First-principles data

orthorhombic Nb2AlSiGe (space group Imm2)
functional: DFT (PBEsol)
cell volume per atom: 15.7 A^3/atom

triclinic CaBr4 (space group P-1)
functional: PET-MAD-S 1.6 (machine-learned potential)
cell volume per atom: 31.7 A^3/atom

orthorhombic In6AlAsSb6 (space group Imm2)
functional: DFT (PBEsol)
cell volume per atom: 32.7 A^3/atom

rhombohedral Sr2AuP (space group R-3m)
functional: PET-OMat-S (machine-learned potential)
cell volume per atom: 32.0 A^3/atom

triclinic LiCuGa2Se3S (space group P1)
functional: SevenNet-0 (machine-learned potential)
cell volume per atom: 22.3 A^3/atom

Sr2AgP (space group R-3m)
functional: DFT (PBEsol)
cell volume per atom: 31.7 A^3/atom

rhombohedral In2B5N6P (space group R3m)
functional: MS-B86bl
cell volume per atom: 9.3 A^3/atom

BaCaBeSb2 (space group Cmc21), at 1 GPa
functional: r2SCAN+SOC
cell volume per atom: 29.4 A^3/atom

cubic MgRh2Ga (space group Fm-3m)
functional: hybrid DFT (HSE06)
cell volume per atom: 13.8 A^3/atom

TaNb3PN3 (space group Cm)
functional: hybrid DFT (HSE06)
cell volume per atom: 11.9 A^3/atom

hexagonal ScGaCu2O4 (space group P-6m2), superlattice with 2/2 periodicity
functional: DFT (r2SCAN)
cell volume per atom: 11.9 A^3/atom

Al2S3 (space group C2/m)
functional: DFT (PBEsol)
cell volume per atom: 18.6 A^3/atom